DFT results

[DFT (r2SCAN)] Mn3 Si1 (space group Pm-3m, cubic): energy gain of the unstrained magnetic order over the lowest-energy collinear order = 89.3 meV per magnetic atom